ordered Ba0.75Sr0.25Si2 (R32), +1.6% biaxial strain in the (11-20) plane
functional: PET-OMat-S (machine-learned potential)
energy relative to the unstrained cell: 3.779 meV/atom
mean in-plane stress, positive in tension: 1.479 GPa

InAlPAs (P3m1), -1% biaxial strain in the (0001) plane
functional: GGA-PBEsol
energy relative to the unstrained cell: 2.309 meV/atom
mean in-plane stress, positive in tension: -1.542 GPa

AlIn6As4Sb3 (R3m), +2% biaxial strain in the (0001) plane
functional: SCAN
energy relative to the unstrained cell: 7.205 meV/atom
mean in-plane stress, positive in tension: 2.069 GPa

SnSiGe (Cm), +0.8% biaxial strain in the (100) plane
functional: SevenNet-l3i5 (machine-learned potential)
energy relative to the unstrained cell: 1.015 meV/atom
mean in-plane stress, positive in tension: 0.768 GPa

ordered CdSe0.5Te0.5 (R3m), -3% biaxial strain in the (0001) plane
functional: GGA-PBEsol
energy relative to the unstrained cell: 14.51 meV/atom
mean in-plane stress, positive in tension: -2.406 GPa

MnNi2Al (Fm-3m), -1.5% uniaxial strain along [001]
functional: SevenNet-0 (machine-learned potential)
energy relative to the unstrained cell: 0.199 meV/atom
uniaxial stress, positive in tension: -0.385 GPa

GaTlSeTe (Fmmm), +1.6% uniaxial strain along [100], other dimensions held
functional: GGA-PBEsol
energy relative to the unstrained cell: 1.597 meV/atom
uniaxial stress, positive in tension: 1.241 GPa

η-AuSn4 (Ccce), +1% biaxial strain in the (001) plane
functional: MACE-MPA-0 (machine-learned potential)
energy relative to the unstrained cell: 1.099 meV/atom
mean in-plane stress, positive in tension: 0.659 GPa

alpha-Zn3P2 (P42/nmc), +1.6% biaxial strain in the (001) plane, other dimensions held
functional: GGA-PBE
energy relative to the unstrained cell: 4.044 meV/atom
mean in-plane stress, positive in tension: 2.248 GPa

WSeTe, 2D sheet, +2.25% uniaxial strain along a shortest lattice vector
functional: rev-vdW-DF2
energy relative to the unstrained cell: 5.146 meV/atom
uniaxial stress, positive in tension: 2.104 N/m

TaYBa2F12 (C222), +2% uniaxial strain along [010], other dimensions held
functional: PET-OMat-S (machine-learned potential)
energy relative to the unstrained cell: 1.822 meV/atom
uniaxial stress, positive in tension: 1.794 GPa

TiMoS4 (P-6m2), +3% biaxial strain in the (0001) plane, other dimensions held
functional: r2SCAN+D3(BJ)
energy relative to the unstrained cell: 24.30 meV/atom
mean in-plane stress, positive in tension: 6.884 GPa

stishovite (silicon dioxide) (P42/mnm), +2.25% shear strain between [110] and [001]
functional: BKS (force field)
energy relative to the unstrained cell: 3.317 meV/atom
shear stress: 6.198 GPa

InAl2Ni (P2/m), +2.4% biaxial strain in the (001) plane, other dimensions held
functional: PET-OMAD-S (machine-learned potential)
energy relative to the unstrained cell: 9.359 meV/atom
mean in-plane stress, positive in tension: 3.582 GPa

GaIn2P3 (Imm2), +6.75% shear strain between [010] and [001]
functional: GGA-PBEsol
energy relative to the unstrained cell: 16.52 meV/atom
shear stress: 3.329 GPa

NbFePb2O6 (P4/mmm), +1.6% biaxial strain in the (001) plane, other dimensions held
functional: GGA-PBEsol
remark: doubtful
energy relative to the unstrained cell: 6.717 meV/atom
mean in-plane stress, positive in tension: 5.693 GPa

SnSi3 (P-4m2), +0.75% uniaxial strain along [110]
functional: GFN1-xTB (tight binding)
energy relative to the unstrained cell: 0.288 meV/atom
uniaxial stress, positive in tension: 0.491 GPa

AlGaO3 (Cm), -1% biaxial strain in the (001) plane
functional: GGA-PBEsol
energy relative to the unstrained cell: 2.304 meV/atom
mean in-plane stress, positive in tension: -3.495 GPa

thiospinel nickel cobalt sulphide, -1.2% biaxial strain in the (110) plane
functional: PET-OMat-S (machine-learned potential)
energy relative to the unstrained cell: 2.737 meV/atom
mean in-plane stress, positive in tension: -2.582 GPa

10H-zinc(II) sulfide (P63mc), -1.6% biaxial strain in the (0001) plane
functional: Stillinger-Weber (force field)
energy relative to the unstrained cell: 3.923 meV/atom
mean in-plane stress, positive in tension: -2.231 GPa

trigonal tellurium, -0.75% uniaxial strain along [11-20]
functional: PBE+rVV10L
energy relative to the unstrained cell: 0.170 meV/atom
uniaxial stress, positive in tension: -0.206 GPa

ordered InSe0.125S0.125Te0.75 (Cmm2), +2% uniaxial strain along [001]
functional: PET-MAD-S 1.6 (machine-learned potential)
energy relative to the unstrained cell: 1.083 meV/atom
uniaxial stress, positive in tension: 0.522 GPa

ordered In0.25Ga0.25Al0.5N (Cm), +0.8% biaxial strain in the (001) plane
functional: GGA-PBE
energy relative to the unstrained cell: 1.282 meV/atom
mean in-plane stress, positive in tension: 2.391 GPa

FeAl3Co4 (P4/mmm), +1% biaxial strain in the (100) plane
functional: EAM (force field)
energy relative to the unstrained cell: 0.868 meV/atom
mean in-plane stress, positive in tension: 1.101 GPa